DFT results

Within PBE+U, FeMg₂Mo₂O₈ (space group Cmce) is found to have an a-axis length of 6.150 Å, a unit cell dimension b of 11.76 Å and a c-axis lattice parameter of 8.878 Å. Within GGA-PBEsol, ordered Hf₀.₅Ti₀.₅Si₂ (space group Amm2) is found to have an a-axis length of 3.603 Å, a unit cell dimension b of 3.589 Å, a c-axis lattice parameter of 13.91 Å, a D_calc of 6.250 g/cc, a mean NN distance of 2.525 Å and a shortest Si–neighbor distance in the first coordination shell of 2.405 Å. Within GGA-PBE, Fe₂Ni₃Pt₃ (space group Cmmm) (+3% uniaxial strain along [010]) is found to have an a-axis length of 7.520 Å, a unit cell dimension b of 7.836 Å, a c-axis lattice parameter of 3.603 Å, a D_calc of 13.66 g/cc, a mean NN distance of 2.585 Å and a shortest Pt–neighbor distance in the first coordination shell of 2.605 Å. Within GGA-PBE, NiPtW₂ (space group Pmmm) is found to have an a-axis length of 2.702 Å, a unit cell dimension b of 3.993 Å, a c-axis lattice parameter of 5.411 Å, a D_calc of 17.68 g/cc, a mean NN distance of 2.631 Å and a shortest Ni–neighbor distance in the first coordination shell of 2.702 Å. GeScSiV (space group Pmc2₁) was studied in GGA-PBEsol, where its a-axis length equals 3.694 Å, its unit cell dimension b equals 5.066 Å, its c-axis lattice parameter equals 6.667 Å, its D_calc equals 5.232 g/cc, its mean NN distance equals 2.518 Å and its shortest Sc–neighbor distance in the first coordination shell equals 2.580 Å. A 2D slab of CrSe₂ was studied in GGA-PBE, where its a-axis length equals 3.455 Å, its mean NN distance equals 2.489 Å, its z_max − z_min of the atomic positions equals 2.978 Å, its shortest Se–neighbor distance in the first coordination shell equals 2.489 Å and its longest Se bond length in the first coordination shell equals 2.489 Å. ordered Sn₀.₅Ge₀.₅ (space group R3̄m) (+0.75% uniaxial strain along [11-20]) was studied in GGA-PBE, where its a-axis length equals 4.391 Å, its c-axis lattice parameter equals 21.47 Å, its D_calc equals 5.290 g/cc, its mean NN distance equals 2.595 Å, its shortest Ge–neighbor distance in the first coordination shell equals 2.501 Å and its longest Ge bond length in the first coordination shell equals 2.695 Å. Within GGA-PBE, ordered ZnS₀.₅Se₀.₅ (space group P3m1) is found to have an a-axis length of 3.942 Å, a c-axis lattice parameter of 6.475 Å, a D_calc of 4.607 g/cc, a mean NN distance of 2.389 Å, a shortest S–neighbor distance in the first coordination shell of 2.358 Å and a longest S bond length in the first coordination shell of 2.391 Å. Within r²SCAN, Ge4S3Te (space group R-3m) is found to have an a-axis length of 3.928 Å, a c-axis lattice parameter of 38.26 Å, a D_calc of 5.011 g/cc and a mean NN distance of 2.750 Å. Within PBE+D3(BJ), Mo₂Se₈TaW (space group Cm) (+0.75% uniaxial strain along [010]) is found to have an a-axis length of 25.87 Å, a unit cell dimension b of 3.343 Å, a c-axis lattice parameter of 5.744 Å, a D_calc of 8.149 g/cc, a mean NN distance of 2.542 Å and a shortest Ta–neighbor distance in the first coordination shell of 2.567 Å. AuF₄Ni (space group Cmmm) was studied in PBE+U, where its a-axis length equals 6.867 Å, its unit cell dimension b equals 7.360 Å and its c-axis lattice parameter equals 3.281 Å. MgRuAs2 (space group R3m) was studied in GGA-PBE, where its a-axis length equals 4.010 Å, its c-axis lattice parameter equals 20.46 Å, its D_calc equals 4.810 g/cc and its mean NN distance equals 2.420 Å.